Calculated properties

With HSE06+D3(BJ), we obtain for a free-standing 2D crystal of tin sulfide (SnS2) an electron affinity of 4.9 eV.